DFT results

[PBEsol+DMFT] VMn2B4 (space group P1): largest screened d-shell local moment in the paramagnetic phase = 1.582 μ_B, maximum instantaneous local moment of a d shell = 2.390 μ_B
[PBEsol+DMFT] Co4TaZr (space group F-43m): largest screened d-shell local moment in the paramagnetic phase = 0.269 μ_B, maximum instantaneous local moment of a d shell = 1.499 μ_B
[PBEsol+DMFT] VTa2O6 (space group P4_2/mnm), vanadium-site Sb (Sb_V), 1 of 4 replaced (remark: not the ground state): largest screened d-shell local moment in the paramagnetic phase = 2.893 μ_B, maximum instantaneous local moment of a d shell = 2.991 μ_B
[PBEsol+DMFT] Heusler Co2FeGe, Fe-site Ni (Ni_Fe), doped with 25% nickel: largest screened d-shell local moment in the paramagnetic phase = 2.577 μ_B, maximum instantaneous local moment of a d shell = 2.767 μ_B
[PBEsol+DMFT] Al2MnTi (space group P4/mmm): largest screened d-shell local moment in the paramagnetic phase = 2.363 μ_B, maximum instantaneous local moment of a d shell = 2.821 μ_B
[PBEsol+DMFT] NaLa2RuO6 (space group P21/c), Ba substituting for La, 1 in 8 (remark: not the ground state): largest screened d-shell local moment in the paramagnetic phase = 2.223 μ_B, maximum instantaneous local moment of a d shell = 2.581 μ_B
[PBEsol+DMFT] VHf3S2Se6 (space group Cm): largest screened d-shell local moment in the paramagnetic phase = 1.262 μ_B, maximum instantaneous local moment of a d shell = 2.008 μ_B
[PBEsol+DMFT] MnCo2Sn (space group P4/mmm), neutral Co-on-Mn antisite, 32-atom cell: largest screened d-shell local moment in the paramagnetic phase = 3.626 μ_B, maximum instantaneous local moment of a d shell = 3.763 μ_B
[PBEsol+DMFT] NiCrP (space group P-62m): largest screened d-shell local moment in the paramagnetic phase = 2.357 μ_B, maximum instantaneous local moment of a d shell = 2.948 μ_B
[PBEsol+DMFT] CuTiZr, (110)-oriented slab, ≈9 Å thick, Cu → Li substitution at the outermost Cu sites: largest screened d-shell local moment in the paramagnetic phase = 0.771 μ_B, maximum instantaneous local moment of a d shell = 1.828 μ_B, quasiparticle mass enhancement factor m*/mb = 1.372
[PBEsol+DMFT] iron digermanide (space group I4/mcm): largest screened d-shell local moment in the paramagnetic phase = 0.934 μ_B, maximum instantaneous local moment of a d shell = 1.893 μ_B
[PBEsol+DMFT] Ni4Zr3As2Sb2 (space group I-42m): largest screened d-shell local moment in the paramagnetic phase = 0.000 μ_B, maximum instantaneous local moment of a d shell = 0.987 μ_B
[PBEsol+DMFT] CoLaAs2 (space group I4/mmm), neutral Co vacancy (V_Co), calculated in a cell of 32 atoms: largest screened d-shell local moment in the paramagnetic phase = 0.529 μ_B, maximum instantaneous local moment of a d shell = 1.475 μ_B
[PBEsol+DMFT] Al3RuHf2 (space group R-3m), neutral Al-on-Ru antisite defect (Al_Ru), calculated in a cell of 24 atoms: largest screened d-shell local moment in the paramagnetic phase = 0.100 μ_B, maximum instantaneous local moment of a d shell = 1.465 μ_B
[PBEsol+DMFT] wurtz-stannite copper zinc silicon sulfide, Si-site Cr (Cr_Si), 1 of 4 replaced: largest screened d-shell local moment in the paramagnetic phase = 2.370 μ_B, maximum instantaneous local moment of a d shell = 2.776 μ_B
[PBEsol+DMFT] CrSCl (space group Pmmn), neutral S-on-Cl antisite, 24-atom cell: largest screened d-shell local moment in the paramagnetic phase = 3.130 μ_B, maximum instantaneous local moment of a d shell = 3.329 μ_B
[PBEsol+DMFT] CrNa3O4 (100) (space group I-42m), 5.0 Å thick film: largest screened d-shell local moment in the paramagnetic phase = 0.964 μ_B, maximum instantaneous local moment of a d shell = 1.780 μ_B
[PBEsol+DMFT] Cr2V (001) (space group I4/mmm), 12.9 Å thick film: largest screened d-shell local moment in the paramagnetic phase = 2.204 μ_B, maximum instantaneous local moment of a d shell = 2.957 μ_B
[PBEsol+DMFT] WNbO4 (space group I4_1md): largest screened d-shell local moment in the paramagnetic phase = 0.099 μ_B, maximum instantaneous local moment of a d shell = 1.432 μ_B
[PBEsol+DMFT] PdNiLa4N4 (space group Cmmm): largest screened d-shell local moment in the paramagnetic phase = 0.000 μ_B, maximum instantaneous local moment of a d shell = 0.783 μ_B, quasiparticle mass enhancement factor m*/mb = 1.010
[PBEsol+DMFT] nickel oxide (space group R-3m): largest screened d-shell local moment in the paramagnetic phase = 1.877 μ_B, maximum instantaneous local moment of a d shell = 1.908 μ_B
[PBEsol+DMFT] Sn4NiIr (101) (space group P4/mmm), 3.6 Å thick film: largest screened d-shell local moment in the paramagnetic phase = 0.049 μ_B, maximum instantaneous local moment of a d shell = 0.970 μ_B, quasiparticle mass enhancement factor m*/mb = 1.077
[PBEsol+DMFT] PdSrF5 (space group C2/c): largest screened d-shell local moment in the paramagnetic phase = 0.880 μ_B, maximum instantaneous local moment of a d shell = 1.155 μ_B
[PBEsol+DMFT] Lu6RuO12 (space group R-3), neutral F interstitial, 38-atom cell: largest screened d-shell local moment in the paramagnetic phase = 2.313 μ_B, maximum instantaneous local moment of a d shell = 2.648 μ_B